Task: estimate the r²SCAN result for Sc4Mg5Zr (#123).
Answer: free-carrier plasma frequency 2.89 eV, Fermi velocity v_F (rms) 2.74 ×10⁵ m/s, ρ_0λ product 18.6 ×10⁻¹⁶ Ω m², minimum plasma frequency 2.19 eV, largest principal plasma frequency 3.18 eV and electrical resistivity times electron mean free path (ρ·λ) for transport along the best axis 15.8 ×10⁻¹⁶ Ω m²

Task: estimate the r²SCAN result for CuAu4Al2 (#166).
Answer: G-modulus 30.8 GPa, modulus of elasticity 85.7 GPa, Poisson's ratio σ 0.39, density 13.1 g cm⁻³, B 131 GPa and elastic anisotropy index Aᵁ 1.3

Q: What does r²SCAN give for Sr4CaCr2O6S2 (#115)?
A: The antiferromagnetic ordering temperature is 20 K, the T_MFA is 55 K, the asymptotic Curie temperature is -80 K, the bandwidth of the spin-wave dispersion is 9.8 meV and the highest magnon speed is 3.8 km/s.

Task: estimate the r2SCAN+rVV10 result for Cs3RbBr4 (Cmmm).
Answer: ΔE(VB1–VB2) 0.00 eV

Q: What does r²SCAN give for RbBe2Br5 (#5)?
A: The r2SCAN band gap without spin-orbit coupling is 5.55 eV.

Q: What does r²SCAN give for Hf2RuB2 (#127)?
A: The Hf 5d contribution to N(E_F) in states per eV per Hf atom is 0.34, the Ru 4d contribution to N(E_F) in states per eV per Ru atom is 0.39 and the B 2p contribution to N(E_F) in states per eV per B atom is 0.090.

Task: estimate the r2SCAN+rVV10 result for C14H8CdN4O4 (#14).
Answer: theoretical slope of the minimum direct gap vs. ln(V/V_0) 1.69 eV and B 23.1 GPa

Q: What does HSE give for Cs2CrCl2F4 (#139)?
A: The maximum absolute local magnetic moment on Cr (atomic-sphere integration) is 1.64 μB.

Q: What does r²SCAN give for BaPd3Ge (#74)?
A: The bare Drude plasma energy is 3.46 eV, the smallest principal Drude plasma energy ħω_p is 3.33 eV, the energy of the lowest-lying plasmon is 10.88 eV, the fraction of incident sunlight absorbed by an opaque specimen is 48 %, the visible light transmittance of a 10 nm film is 27 % and the spectral extent of optical hyperbolicity is 0.00 eV.

Task: estimate the r2SCAN+U result for CuMg30TiO32 (P4/mmm).
Answer: V/N 9.4 Å³ per atom

Q: What does r²SCAN give for V2WOs (#225)?
A: The reflectivity at 450 nm is 58 %, the reflectivity at 550 nm is 59 %, the reflectivity at 633 nm is 57 % and the reflectivity at 650 nm is 57 %.

Q: What does r²SCAN give for InGaSn5 (#123)?
A: The electronic density of states at the Fermi level N(E_F) is 0.49 per eV per atom.